* Al₂Ge₂Yb, (0001) slab, thickness ≈ 14 Å, Ga substituted for the outermost Al: hybrid DFT (HSE06) (remark: doubtful) density of states N(E) averaged over approximately EF ± 0.2 eV 0.075 states/eV per atom
* hexagonal niobium disilicide, Sc-for-Nb substitution (ScNb), 16.7% Sc doping: SCAN density of states N(E) averaged over approximately EF ± 0.4 eV 0.255 states/eV per atom
* Hf₃S₄Se₄Sn (space group #156), Sb-for-S substitution (SbS) (site 2 of 4), substituted fraction x = 1/12: DFT (r2SCAN) (remark: doubtful) total spin moment per cell 0.125 μB, largest on-site spin moment 0.031 μB
* Sr2Ca4La (space group P3m1): r2SCAN+SOC (remark: doubtful: it includes the strain energy of another functional's geometry) ΔHf 0.06 eV per atom
* HKO (space group #14), (010) surface, d_slab = 5.9 Å: hybrid DFT (HSE06) E_vac − E_VBM 4.93 eV
* Bi₄MoO₁₂W (space group #8): SG4 (remark: doubtful) hole effective mass mh* harmonically averaged over directions 2.050 m₀
* Co₂FeGe₂ (space group #51), Rh-for-Co substitution (RhCo) (11-fold site), substituted fraction x = 1/12: MACE-MPA-0 (machine-learned potential) energy of substitution -0.17 eV
* BiMg₅Rh₆, (010) slab, ~13 Å slab cut parallel to {110} of the cubic parent structure, with Li occupying the outermost Mg sites: HSEsol calculated bandgap 0.00 eV
* W2SnS4Se2 (space group Cm), sheet, 1 layer: HSE06@PBE (remark: doubtful) E_vac − E_VBM 5.74 eV
* NaAlP2Se6, neutral Al vacancy in a sheet, 40-atom cell, from the pure elements: r2SCAN+D4 (remark: doubtful: it includes the strain energy of another functional's geometry) ΔEf 5.34 eV
* Al₄CuMo (space group #123), Co-for-Cu substitution (CoCu), substituted fraction x = 1/4: WC density of states N(E) averaged over approximately EF ± 0.4 eV 0.554 states/eV per atom
* CuF₄Pb (space group #12), (010) surface, d_slab = 11.5 Å: LDA+U (remark: doubtful: the cells may differ in a second way, such as a distortion that only some of them made, so their differences needn't come from the stated change) conduction band minimum below the vacuum level 6.20 eV
* C₃Nb₂Zr₂ (space group #160): DFT (r2SCAN) unit cell dimension a 3.251 Å, c-axis length 31.20 Å
* NiTe (nickel(II) telluride) (space group #160), S-for-Te substitution (STe), substituted fraction x = 1/15: DFT (r2SCAN) energy of substitution -0.10 eV
* Mn₃SiTa₂ (space group #194), (10-10) surface, d_slab = 8.3 Å: DFT-PBEsol density of states N(E) averaged over approximately EF ± 0.2 eV 1.049 states/eV per atom, spin polarization near the Fermi level 22.25 %, largest on-site spin moment 3.009 μB
* Al₂Cu₂Pt (space group #156): HISS+SOC density of states N(E) averaged over approximately EF ± 0.2 eV 0.260 states/eV per atom
* In3Se2 (space group R-3m), neutral Se-on-In antisite (next to 3 In and 3 Se), 35-atom cell: DFT (r2SCAN) mean outward NN displacement Δr around the defect 0.140 Å, displacement d_max of the most displaced host atom 0.347 Å
* O₆PtSrTe (space group #149), (11-20) surface, d_slab = 5.2 Å: hybrid DFT (HSE06) calculated bandgap 1.61 eV
* H₆MnNaRb₂ (space group #164), (11-20) surface, d_slab = 11.9 Å: TASK largest on-site spin moment 3.800 μB
* BaMgO₈Ru₂ (space group #82): hybrid DFT (HSE06) magnetization M 0.17 μ_B/atom
* PbSSeSn (space group #8), (010) surface, d_slab = 4.2 Å: hybrid DFT (HSE06) average nearest-neighbour interatomic distance 2.658 Å, film thickness (nucleus to nucleus) 2.206 Å, shortest interatomic distance 2.562 Å
* Mn3Fe3Ge2 (space group P-6m2), In substituting for Ge (site 1 of 2), 1 in 6: DFT (r2SCAN) density of states N(E) averaged over approximately EF ± 0.4 eV 0.675 states/eV per atom, spin polarization near the Fermi level -36.74 %, total spin moment per cell 54.83 μB, largest on-site spin moment 3.542 μB
* CsScHgF6 (space group P312): hybrid DFT (HSE06) calculated largest spacing between adjacent energy levels near the Fermi level 5.426 eV, calculated ε(lowest unoccupied) − ε(highest occupied) 5.426 eV
* Al₂AsP (space group #29), (100) surface, d_slab = 6.8 Å: mTASK E_vac − E_VBM 6.01 eV
* Cu₂MoPt₃ (space group #123), (101) surface, d_slab = 5.3 Å: DFT-PBEsol work function Φ 5.32 eV
* O₂Y (space group #12): hybrid DFT (HSE06) ΔHf -3.09 eV per atom
* CaCoMoO₆Sr (space group #82): DFT-PBEsol magnetization M 0.30 μ_B/atom
* LuPb₂ (space group #139): hybrid DFT (HSE06) (remark: doubtful: it includes the strain energy of another functional's geometry) ΔHf -0.20 eV per atom
* Cl₆CrNaTl₂ (space group #164), (11-20) surface, d_slab = 13.8 Å: vdW-DF E_vac − E_VBM 6.21 eV
* CoCuSn₆ (space group #148), (10-10) surface, d_slab = 8.8 Å: DFT-PBEsol average nearest-neighbour interatomic distance 2.520 Å, film thickness (nucleus to nucleus) 8.329 Å, shortest interatomic distance 2.405 Å
* Co₄Ge₆Hf (space group #121), (100) surface, d_slab = 9.2 Å: hybrid DFT (HSE06) (remark: doubtful: it includes the strain energy of another functional's geometry) surface energy per unit area 1.78 J/m²
* AuCoIn₃ (space group #156), neutral Co vacancy (VCo), 30-site supercell, all Δμ = 0 relative to the elemental phases: hybrid DFT (HSE06) (remark: doubtful: it includes the strain energy of another functional's geometry) ΔEf -0.60 eV